Computed values

Within CCSD(T)//ωB97X-D3(BJ), the gas-phase dissociative electron attachment e⁻ + AlCl3(NCMe) → AlCl2(NCMe)⁻ (as loosely held pieces) + Cl (NCMe: acetonitrile) (remark: not checked against measurements) is found to have a thermochemical threshold energy at 0 K of 3.35 eV.

Within PBEsol ΔSCF on r²SCAN+rVV10 geometries, a surface O atom (bonded to Si, and to Si of the adsorbate; level with the adsorbate-free surface's top heavy atom) beside the adsorbed product of the step O-SiMe2(NMe2)* + H → O-SiMe2(NMeCH2)* + H2 (earlier: SiMe2(NMe2)2 binds at O-H and loses NMe2 as HNMe2) on α-cristobalite SiO2(101) with 4.9 Q³ silanols/nm² (coverage 0.61 × 10¹⁴ cm⁻²) (remark: its lab check passed, but had no case like this; the product may have lower forms) is found to have a core-level O 1s binding energy (from the vacuum level of the adsorbate-free surface, calibrated to one measured line) of 537.67 eV and a core-level O 1s binding-energy shift (relative to the substrate's own line) of -0.27 eV.

A surface Co atom (bonded to H and 9 Co; level with the adsorbate-free surface's top heavy atom; one of 6 alike) beside reacted AsH3 (split into As (on Co) and 3 × H (on Co)) on Co(0001) (clean surface) (coverage 1.19 × 10¹⁴ cm⁻²) was studied in r²SCAN ΔSCF on r²SCAN+rVV10 geometries (remark: its lab check passed, but had no case like this; other products may be lower; about the mean of a spin-split line), where its core-level Co 2p3/2 binding-energy shift (relative to the substrate's own line) equals -0.03 eV, its initial-state part of the Co 2p3/2 shift (relative to the substrate's own line) equals -0.04 eV and its final-state (screening) part of the Co 2p3/2 shift (relative to the substrate's own line) equals 0.01 eV.

Within r²SCAN+rVV10//rev-vdW-DF2, the reaction of Ir(CH2CHCH2)3 vapor with 18 equiv of H2O gas yielding solid iridium, 9 equiv of CO2 gas and 51/2 equiv of H2 gas (remark: this method missed its lab check, putting depositions too far uphill) is found to have an electronic reaction energy of 9.10 eV, a reaction free energy with each gas at 1 bar (200 °C) of -3.27 eV, a reaction free energy with each gas at 1 bar (300 °C) of -4.92 eV and a reaction free energy with each gas at 1 bar (400 °C) of -6.63 eV.

cyclo[C(CH2CH3)(SiCl3)CHCHCHCH](ads) → cyclo[C(CH2CH3)(SiCl2)CHCHCHCH](ads) + Cl(ads) on the mixed Ru/Si-terminated (110) surface of CsCl-structured RuSi was studied in rev-vdW-DF2 (remark: not checked against measurements), where its reaction energy (each species adsorbed separately) equals -1.12 eV.

Within DD-r²SCAN + one-dimensional multiphonon theory with HSE06 coupling, a C_i center in wurtzite AlN in P63mc, no. 186 (M_tot = 1 μ_B at q = -1, M_tot = 0 μ_B at q = -2, metastable state at q = -1) (remark: such values missed their lab check badly, and real capture can be far faster) is found to have a direct multiphonon capture cross-section at 300 K (electron capture at charge -1) of 1.2e-22 cm².

The Si_C–H_i pair in 4H-SiC (4H polytype, charge 0, spin 1/2, on the hexagonal site of C, about Cs symmetry, nucleus: Si with 4 C at 1.87 to 1.89 Å, 6.48 Å from the atom with the most spin) was studied in r²SCAN on HSE06 geometries (remark: this charge is never the stable one; the isotropic part lacks core polarization), where its isotropic ²⁹Si hyperfine coupling a equals -20.7 MHz and its axial ²⁹Si hyperfine coupling b (A∥ = a + 2b) equals -1.63 MHz.

Within DFT-PBEsol, Ga/Nb co-substituted Hf0.5Zr0.5O2 (monoclinic, P21/c) with cation fractions of 12.5% and 12.5%, respectively (fully relaxed Hf12Zr12Ga4Nb4O64 supercell, one special quasi-random structure) is found to have a mean static permittivity (at fixed strain) of 21.5, a lowest principal static permittivity (at fixed strain) of 17.9, a middle principal static permittivity (at fixed strain) of 22.3 and a highest principal static permittivity (at fixed strain) of 24.3.

the reaction SiH4* + Cl* → SiH3* + HCl* on Si-terminated CoSi2(111) was studied in rev-vdW-DF2 (remark: this method missed its lab check; an adsorbed state has a lower form, perhaps behind a barrier; only an estimate, as no saddle converged), where its activation barrier from the separately adsorbed reactants equals 0.48 eV.

B3-type Zn0.67Mg0.33O:Sn with cation-site occupancies of 2.08% Sn and 2.08% compensating vacancies (fully relaxed Zn30Mg16SnO48 supercell, one special quasi-random structure) was studied in DFT-PBEsol (remark: not checked against measurements), where its energy relative to the wurtzite phase equals 36.3 meV per formula unit.

the dissociation of SiCl2Br into SiCl2 and Br in the gas phase was studied in r²SCAN-D4//ωB97X-D3(BJ) (remark: not checked against measurements), where its bond dissociation energy at 0 K equals 2.48 eV.

Tricarbonyl(trimethylenemethane)ruthenium adsorbed on a full inhibitor layer of butylphosphonic acid (bound by BuPO3H2 + H* → PC4H10O3* + H2; 5.1 per nm²), less one molecule per cell, on Si(100)-(2×1), with one H on each dimer atom (1.18 nm² cell) was studied in transition-state theory on r²SCAN+rVV10 (remark: not checked against measurements; with estimated vibrations), where its Arrhenius activation energy of molecular desorption (250 °C) equals 0.51 eV, its log10 of the prefactor of molecular desorption in s⁻¹ (250 °C) equals 17.6, its log10 of the rate constant of molecular desorption in s⁻¹ (150 °C) equals 11.5 and its log10 of the rate constant of molecular desorption in s⁻¹ (250 °C) equals 12.7.